{"compound": "amorphous In-Ga-Zn oxide (In:Ga:Zn = 1:2:1)", "system": "O atom (neighbours Ga at 1.81 Å (which has 4 O), In at 2.10 Å (5 O), In at 2.19 Å (6 O); 2.87 Å from the defect) at an O vacancy (charge +2; the missing O was bonded to 1 In, 1 Ga and 1 Zn; nearest metals Zn at 2.1 Å, Ga at 2.7 Å, In at 2.9 Å, Zn at 3.4 Å and Ga at 3.5 Å)", "method": "r2SCAN", "remark": "not checked against measurements; a learned potential made the glass; includes a lasting rearrangement of the glass; without the cell's charged background, about 0.2 eV higher per unit of positive charge; with the core hole its sign may differ", "initial-state O 1s binding-energy shift (relative to its element's mean in the defect-free film) [eV]": 0.10, "initial-state O 1s binding-energy shift (relative to the same atom without the defect) [eV]": 0.49}
{"compound": "gaseous YCp2Et", "method": "PBE0-D3(BJ)", "shortest Y-C distance (centre to ligand) [Å]": 2.356, "longest Y-C distance (centre to ligand) [Å]": 2.637, "intrinsic atomic orbital charge on the central Y [e]": 1.20, "Bader charge on the central Y [e]": 1.92}
{"compound": "O-site N in amorphous In-Ga mixed oxide ([In]:[Ga] = 2:1)", "system": "at an O site originally bonded to Ga at 1.87 Å, Ga at 1.92 Å, In at 2.24 Å, Fermi level at the conduction band minimum, against ½N2 and ½O2", "method": "r2SCAN", "remark": "a learned potential made the glass; not checked against measurements, and a related check on crystals missed; a single hole may be bound too weakly; one site in one model; may include the glass's own relaxation", "formation energy (charge 0) [eV]": 4.83}
{"compound": "indium zinc oxide (amorphous, 5 In per 1 Zn)", "system": "In atom (bonded to 5 O; 2.26 Å from the defect) at an O vacancy holding one H (charge +1; as H on metal; the missing O was bonded to 4 In; nearest metals In at 2.2 Å, In at 2.3 Å, In at 2.5 Å, In at 2.7 Å and Zn at 2.9 Å)", "method": "r2SCAN", "remark": "such values missed their lab check, which had only other elements; a learned potential made the glass", "quadrupole coupling C_Q of ¹¹⁵In [MHz]": -196, "field-gradient asymmetry η": 0.25}
{"compound": "CaCu5-type LaCu5", "space_group": "P6/mmm", "system": "r2SCAN structure", "method": "r2SCAN+SOC + Boltzmann transport with a constant mean free path", "remark": "the same calculation in r2SCAN missed its lab check; so anisotropic that a polycrystal's value can lie far from the mean", "apparent carrier density from the size of the mean Hall coefficient at 295 K [×10²² cm⁻³]": 2.01, "Hall mobility at 295 K per nm of mean free path [cm²/(V s)]": 2.99}
{"compound": "cubic diamond (C)", "system": "Ga at a substitutional site (Ga_C), in its lowest form at each charge", "method": "HSE06", "relaxation volume (charge 0) [Å³]": 10.7, "slope of the formation energy with tensile biaxial strain in the (001) plane (charge 0) [meV/%]": -553, "slope of the formation energy with tensile strain under uniaxial stress along [110] (charge 0, minimum over orientations) [meV/%]": -306, "slope of the formation energy with tensile strain under uniaxial stress along [110] (charge 0, maximum over orientations) [meV/%]": -241}
{"compound": "gaseous InMe2(OAc)⁻", "system": "doublet, rearranged, anion of: (acetato)dimethylindium", "method": "ωB97X-D3(BJ)", "shortest In-C distance [Å]": 2.203, "shortest In-O distance [Å]": 2.201}
{"compound": "the gas-phase dissociative ionization e⁻ + Co(CO)(NO)(NCMe) → Co(CO)(NO)⁺ + MeCN + 2 e⁻", "system": "NCMe: acetonitrile", "method": "r2SCAN-D4//ωB97X-D3(BJ)", "remark": "not checked against measurements", "thermochemical threshold energy at 0 K [eV]": 9.21}
{"compound": "isolated Cu⁰–Hf⁰ atom pair", "system": "lowest electronic state found", "method": "scalar-relativistic r2SCAN", "energy of the next electron configuration found above the lowest (1 Å apart) [eV]": 0.82, "energy of the next electron configuration found above the lowest (1.1 Å apart) [eV]": 0.69, "energy of the next electron configuration found above the lowest (1.2 Å apart) [eV]": 0.47, "energy of the next electron configuration found above the lowest (1.3 Å apart) [eV]": 0.05, "energy of the next electron configuration found above the lowest (1.4 Å apart) [eV]": 0.05, "energy of the next electron configuration found above the lowest (1.5 Å apart) [eV]": 0.08}
{"compound": "a Si dangling bond (backed by three O) near the interface of SiO2 on the polar faces of 4H-SiC", "system": "4.6 Å into the amorphous SiO2 from interface 1, the Si face, (0001), of 4H-SiC against SiO2, total charge 0, reaction: Si• + HCl → Si-Cl + H", "method": "LC-ωPBE", "remark": "one path at one site in one model; a higher saddle may be missing; not checked against measurements", "forward barrier [eV]": 0.43, "reverse barrier [eV]": 0.73}
{"compound": "a-InGaZnO4 (cooling rate 270 K/ps)", "system": "Ga atom (bonded to 4 O; 3.87 Å from the defect) at an O vacancy holding one H (charge +1; as H on metal; the missing O was bonded to 1 In and 2 Ga; nearest metals Ga at 1.8 Å, Ga at 2.0 Å, In at 2.5 Å, In at 3.2 Å and Zn at 3.2 Å)", "method": "LAK on r2SCAN geometries", "remark": "such values missed their lab check; a learned potential made the glass; includes a lasting rearrangement of the glass", "quadrupole coupling C_Q of ⁷¹Ga [MHz]": 17.6}
{"compound": "a-SiO2 with a surface OH coverage of 4.1 per nm²", "system": "reaction Ru(C6H6)(chd) → Ru(C6H6)* + chd (Ru(C6H6)(chd) = (benzene)(1,3-cyclohexadiene)ruthenium) at a full inhibitor layer of (dimethylamino)trimethylsilane (bound by SiMe3(NMe2) + H* → SiC3H9* + C2H7N; 2.8 per nm²), 1.45 nm² cell", "method": "ωB97M-V//r2SCAN+rVV10", "remark": "not checked against measurements; a spectator ligand has slipped on or left its metal; one patch of a glass that a learned potential made; the slab has a lower form", "reaction energy (from the separated reactants to the separated products) [eV]": 3.08}
{"compound": "vacancy-compensated Co-doped Pca2₁ Hf0.5Zr0.5O2, Co on 3.12% of cation sites and vacancies on 1.56% of O sites", "system": "stress-free, one quasi-random Zr16Hf15CoO63 cell, single domain, axis 1 the long one and 3 along the polarization as counted from fluorite", "method": "r2SCAN+rVV10", "remark": "not checked against measurements", "piezoelectric constant e33 [C/m²]": -1.38, "piezoelectric constant e31 [C/m²]": -1.45, "piezoelectric constant e32 [C/m²]": -1.65, "piezoelectric constant e15 [C/m²]": -0.23, "piezoelectric constant e24 [C/m²]": 0.66}
{"compound": "Ca1 Si1", "space_group": "Cmcm, no. 63", "system": "Ca-site vacancy (V_Ca)", "method": "r2SCAN + transition-state theory with r2SCAN vibrations", "remark": "this method missed its lab check on diffusion in compounds; uses lower magnetic states in which it wasn't relaxed", "log10 of the defect's own diffusion coefficient in cm²/s at 300 °C (along b)": -12.5}
{"compound": "nitrided SiO2/Si(110)", "system": "Si atom (bonded to 1 N at 1.77 Å and 3 Si at 2.34 to 2.45 Å; 0.7 Å into the Si from the interface) in a stack", "method": "HSE06", "remark": "one small model of the interface", "intrinsic-atomic-orbital (IAO) charge of Si (ground state) [e]": 0.42}
{"compound": "regular O atom near the interface of amorphous Al2O3 on β-Ga2O3(-201)", "system": "1.4 Å into the amorphous Al2O3 from interface 1, total charge +1, reaction: O-H → H on another O, sought towards the channel's middle", "method": "r2SCAN", "remark": "one path at one site in one model; only H's modes are counted; not checked against measurements", "zero-point correction to the forward barrier (with hydrogen) [eV]": -0.142, "zero-point correction to the forward barrier (with deuterium) [eV]": -0.100, "zero-point correction to the reverse barrier (with hydrogen) [eV]": -0.140, "zero-point correction to the reverse barrier (with deuterium) [eV]": -0.099, "zero-point correction to the reaction energy (with hydrogen) [eV]": -0.002, "zero-point correction to the reaction energy (with deuterium) [eV]": -0.001}
{"compound": "bare Mo(110)", "system": "reaction MoOCl4 → MoOCl4* (between the inhibitors) at a full inhibitor layer of butanal (bound by butanal → C4H7O* + ½ H2; 5.9 per nm²), less one molecule per cell,, 1.54 nm² cell", "method": "r2SCAN+rVV10", "remark": "not checked against measurements; the adsorbed precursor is ionized, so this holds only at about one per cell; the top may be a constrained point on the way into the layer", "activation barrier (from the adsorbed state) [eV]": 0.66}
{"compound": "SiMe2(NMe2)2 adsorbed on bare Ta(110)", "system": "coverage 0.81 per nm², reacted: split into SiC4H12N (on Ta), C2H5N (on Ta) and H (on Ta), 1 Si-N and 1 C-H bonds opened", "method": "rev-vdW-DF2", "remark": "the same calculation in r2SCAN+rVV10 missed its lab check; other products may be lower", "reactive adsorption energy from the gas (negative if exothermic) [eV]": -3.91}
{"compound": "gaseous Ru(triaz)3", "system": "triaz: 1,3-diisopropyltriazenido", "method": "ωB97M-V//PBE0-D3(BJ)", "ground-state spin multiplicity": 2}
{"compound": "HF on aminated monoclinic-phase HfO2(001), 3.8 μ₂-NH2 and 3.8 μ₂-OH per nm²", "system": "coverage 0.95 per nm², intact", "method": "r2SCAN+rVV10", "remark": "not checked against measurements; the surface is metastable, as it has a lower form; at best metastable, as a reacted form is lower in r2SCAN+rVV10", "adsorption energy (negative if bound) [eV]": -0.49}
{"compound": "diamond cubic Si", "space_group": "Fd-3m", "system": "In on Si's site next to interstitial O, charge 0, spin 1/2, about Cs symmetry, nucleus: Si with 1 O at 1.62 Å, 2 Si at 2.30 Å and 1 In at 2.65 Å, with the most spin", "method": "PBEsol on HSE06 geometries", "remark": "the isotropic part lacks core polarization", "isotropic ²⁹Si hyperfine coupling a [MHz]": -73.0, "axial ²⁹Si hyperfine coupling b (A∥ = a + 2b) [MHz]": -24.2}
{"compound": "adsorbed layer of CHC on Al-terminated RuAl(100)", "system": "1.07 nm² cell", "method": "RPBE//rev-vdW-DF2", "remark": "not checked against measurements", "mean formation energy per adsorbate (0.9 per nm², against CH4(g) and H2(g)) [eV]": 3.94, "mean formation energy per adsorbate (1.9 per nm², against CH4(g) and H2(g)) [eV]": 3.94, "mean formation energy per adsorbate (3.7 per nm², against CH4(g) and H2(g)) [eV]": 4.00, "mean formation energy per adsorbate (5.6 per nm², against CH4(g) and H2(g)) [eV]": 4.08, "mean formation energy per adsorbate (7.4 per nm², against CH4(g) and H2(g)) [eV]": 4.15, "mean formation energy per adsorbate (8.4 per nm², against CH4(g) and H2(g)) [eV]": 4.24}
{"compound": "an O vacancy in amorphous In-Ga-Zn oxide (In:Ga:Zn = 4:1:1)", "system": "174-atom sample no. 6, Fermi level at the conduction band minimum, against ½O2", "method": "HSE06 (relaxed in HSE06)", "remark": "a learned potential made the glass; not checked against measurements; the highest saddle's energy is only estimated", "lowest formation energy plus long-range migration barrier (charge +2) [eV]": 2.64}
{"compound": "Ca1 Cu5", "space_group": "P6/mmm, no. 191", "method": "RPBE", "remark": "not checked against measurements", "ballistic conductance per area (across the (0001) plane) [×10¹⁵ S/m²]": 0.888, "ballistic conductance per area (across the (10-10) plane) [×10¹⁵ S/m²]": 0.609, "ballistic conductance per area (across the (11-20) plane) [×10¹⁵ S/m²]": 0.624, "ballistic conductance per area (across the (10-11) plane) [×10¹⁵ S/m²]": 0.822, "ballistic conductance per area (mean over all planes) [×10¹⁵ S/m²]": 0.734}
{"compound": "clean TiN (100) facet", "system": "reaction CHO2* → H* + CO2 at a full inhibitor layer of HCOOH (bound by HCOOH → CHO2* + ½ H2; 5.6 per nm²), 1.78 nm² cell", "method": "transition-state theory on r2SCAN+rVV10", "remark": "this method missed its lab check on layers' densities and losses; a higher saddle may lie on the way", "Arrhenius activation energy of the forward reaction (250 °C) [eV]": 2.08, "log10 of the prefactor of the forward reaction in s⁻¹ (250 °C)": 14.4, "log10 of the rate constant of the forward reaction in s⁻¹ (250 °C)": -5.7, "log10 of the reverse rate constant in s⁻¹ (250 °C)": 12.1}
{"compound": "gaseous Ag(N2)⁺", "system": "singlet, cation of: (dinitrogen)silver", "method": "ωB97X-D3(BJ)", "zero-point energy [eV]": 0.188}
{"compound": "amorphous multicomponent oxide with In, Ga and Zn cations in a mole ratio of 1:1:4", "system": "O atom (neighbours Zn at 1.95 Å (which has 4 O), In at 2.11 Å (5 O), In at 2.18 Å (5 O), Zn at 2.21 Å (5 O); 2.82 Å from the defect) at an O vacancy (charge +2; the missing O was bonded to 1 In and 3 Zn; nearest metals Zn at 2.4 Å, Zn at 2.4 Å, Zn at 2.4 Å, In at 2.6 Å and Zn at 3.1 Å), 1 eV broadening, energy scale calibrated to ZnO's measured peak", "method": "LAK with a full core hole on r2SCAN geometries", "remark": "such values missed their lab check; a learned potential made the glass; includes a lasting rearrangement of the glass", "peak energy of the O K-edge absorption (5th of 5 peaks) [eV]": 544.3}
{"compound": "gas-phase reaction ZnH(OEt) → ZnH + OEt", "method": "a collision-limit estimate on CCSD(T)//PBE0-D3(BJ)", "remark": "not checked against measurements", "log10 of an upper bound on the high-pressure rate constant in s⁻¹ (200 °C)": -24.7, "log10 of an upper bound on the high-pressure rate constant in s⁻¹ (300 °C)": -17.2, "log10 of an upper bound on the high-pressure rate constant in s⁻¹ (400 °C)": -12.0}
{"compound": "Al1 Ni1", "space_group": "Pm-3m, no. 221", "system": "Ti incorporated on the Al sublattice (Ti_Al), CsCl type structure, 108-site supercell", "method": "r2SCAN", "remark": "not checked against measurements; the lone C has another site of nearly the same energy", "site preference energy (by which it's more stable than Ti on Ni's site, with the chemical potentials of the host's elements equally far below the pure elements') [eV]": 1.49}
{"compound": "gallium zinc oxide (amorphous, 1 Ga per 1 Zn)", "system": "O atom (bonded to 2 Ga and 1 Zn; 3.81 Å from the defect) at interstitial H (charge -1; as H on metal; nearest metals Zn at 1.6 Å, Zn at 1.9 Å, Ga at 2.2 Å, Ga at 3.0 Å and Ga at 3.1 Å)", "method": "LAK on r2SCAN geometries", "remark": "such values missed their lab check; a learned potential made the glass; usually not the lowest form at this charge", "quadrupole coupling C_Q of ¹⁷O [MHz]": 4.47}
{"compound": "CH3OH(ads) on Mo5Si3(110) with Si termination", "method": "detailed balance with unit sticking on rev-vdW-DF2", "remark": "this method missed its lab check on binding energies", "log10 of the desorption rate constant in s⁻¹ (200 °C)": 10.7, "log10 of the desorption rate constant in s⁻¹ (300 °C)": 11.7, "log10 of the desorption rate constant in s⁻¹ (400 °C)": 12.3}
{"compound": "(10-10)-oriented 180° domain wall in Al0.500Sc0.250Y0.250N with the wurtzite structure", "system": "the zigzag inversion boundary IDB*, one random arrangement of 216 sites", "method": "PBEsol on r2SCAN+rVV10 geometries", "remark": "not checked against measurements", "wall energy [mJ/m²]": 140, "mean barrier for the wall to move one step, held flat [mJ/m²]": 201}